Simulation summary

| compound | space group | system | functional | average isomer shift relative to CaSnO₃ or SnO₂ [mm/s] |
|---|---|---|---|---|
| C₁₂H₂₁ClO₃Sn₂ | P1̄, #2 | 119Sn Mössbauer spectrum | r2SCAN+rVV10 | 1.29 |
| La₄PdSn₈ | Pmm2, #25 | 119Sn Mössbauer spectrum | r2SCAN meta-GGA | 2.13 |